First-principles data

diamond-cubic Ge (space group Fd-3m), Si on Ge's site next to interstitial H, at the measured lattice, charge -1, C3v symmetry, local vibrational mode: the highest of 3, mainly a stretch of Si-H
functional: RPBE
remark: the cell may be too small; rough, as the stretch pulls hard on its neighbours
harmonic frequency calculated in the 64-atom host supercell with one k-point: 1632 1/cm

4H-SiC (space group P63mc), Ti on Si's site next to interstitial C, 4H polytype, charge +2, Cs symmetry, local vibrational mode: the highest of 2, mainly a stretch of C-C
functional: RPBE at r2SCAN's lattice
harmonic frequency: 1643 1/cm

otherwise H-terminated Si(001)-2×1, band of the symmetric Ge-H stretch of GeH3 bonded to Ge (one mode per cell) at the reacting site after the step GeH4(g) → GeH3* + H* (at the two atoms of one dimer (bare Ge and bare Ge)), cell area 2.4 nm²
functional: rev-vdW-DF2
remark: the product may have lower forms
harmonic vibrational frequency: 2037 1/cm

AlN(10-10) with NH2 and H coadsorbed one per site on all first-layer Al and N atoms respectively, band of the Al-N stretch of NH2 bonded to Al (mixed with the motion of the slab's own bonds; one mode per cell) at the reacting site after the step N-H* + Hf(NMe2)4 → N-Hf(NMe2)3* + HNMe2, cell area 0.9 nm²
functional: r2SCAN+rVV10
remark: noisy force constants; the product may have lower forms
harmonic vibrational frequency: 723 1/cm
harmonic wavenumber ν̃ of the deuterated analogue (D instead of H): 707 1/cm

monoclinic hafnium(IV) oxide (space group P21/c, No. 14), Si_{Hf}–Sn_{Hf}, charge 0, C1 symmetry, local vibrational mode: the highest of 3, mainly a stretch of O-Si
functional: r²SCAN
remark: its lab check passed, but had no case like this
harmonic frequency: 886 1/cm
harmonic frequency with the defect's ²⁸Si replaced by ³⁰Si: 877 1/cm

β-Si3N4(0001) with 6.0 NH2/nm² and 6.0 NH/nm², loss peak (mostly the N-H stretch of weakly hydrogen-bonded NH2 bonded to Hf and Si) in the infrared difference spectrum (after less before, reacting groups only, field normal to the surface, 20 cm-1 line width) of the step N-HfCl3* + NH3 → N-HfCl2(NH2)* + HCl (earlier: HfCl4 binds at N-H and loses Cl as HCl), cell area 1.5 nm²
functional: r2SCAN+rVV10
remark: such values missed their lab check in r2SCAN+rVV10; the product may have lower forms
harmonic vibrational frequency: 3320 1/cm

wurtzite GaN (space group P63mc), N on Ga's site, charge 0, C3v symmetry, local vibrational mode: the highest of 4 found about its light atoms
functional: PBEsol at r2SCAN's lattice
remark: the structure may be metastable in r2SCAN; further local modes may be missing; may depend on the cell's size and k-points; may lie within the host's longitudinal optical band
harmonic frequency: 729 1/cm

amorphous SiO2 with 4.1 OH/nm², gain peak (mostly the symmetric C-H stretch of CH3 bonded to N) in the infrared difference spectrum (after less before, reacting groups only, field normal to the surface, 20 cm-1 line width) of the step O-H* + Hf(NEtMe)4 → O-Hf(NEtMe)3* + HNEtMe, cell area 1.5 nm²
functional: r2SCAN+rVV10
remark: such values missed their lab check in r2SCAN+rVV10; one small patch, and a learned potential made the glass; the product may have lower forms
harmonic vibrational frequency: 2953 1/cm

bare Ru(0001), band of the antisymmetric deformation of CH3 bonded to N (the lower in wavenumber of 2 such; 2 modes per cell) at the reacting site after the step Hf(NMe2)4 → Hf(NMe2)3* + NMe2*, 1.0 nm² cell
functional: PBEsol
remark: such values missed their lab check in r2SCAN+rVV10; the product may have lower forms
intensity-weighted band center in the harmonic approximation: 1303 1/cm

gaseous SOBr2⁻, doublet, anion of: thionyl bromide
functional: ωB97X-D3(BJ)
harmonic wave number ν̃ of vibration 1 of 6 in order of increasing energy: 98 1/cm
harmonic wave number ν̃ of vibration 2 of 6 in order of increasing energy: 100 1/cm
harmonic wave number ν̃ of vibration 3 of 6 in order of increasing energy: 148 1/cm
harmonic wave number ν̃ of vibration 4 of 6 in order of increasing energy: 153 1/cm
harmonic wave number ν̃ of vibration 5 of 6 in order of increasing energy: 337 1/cm
harmonic wave number ν̃ of vibration 6 of 6 in order of increasing energy: 1212 1/cm

hydroxylated wurtzite ZnO(0001), with 5.6 bridging OH per nm², band of the bend of OH bonded to three Zn (the higher in wavenumber of 2 such; one mode per cell) at the reacting site after the step O-H* + MoO2Cl2 → O-MoO2Cl* + HCl, 1.1 nm² cell
functional: r2SCAN+rVV10
remark: such values missed their lab check in r2SCAN+rVV10; the slab has an unscreened polarization field; the product may have lower forms
harmonic vibrational frequency: 703 1/cm
harmonic wavenumber ν̃ of the deuterated analogue (D instead of H): 533 1/cm

sapphire (aluminum(III) oxide), C_{O}–Hf_{Al}, charge -1, C1 symmetry, local vibrational mode: the highest of 2
functional: HSE06 at r2SCAN's lattice
remark: its lab check passed, but had no case like this
harmonic frequency: 1061 1/cm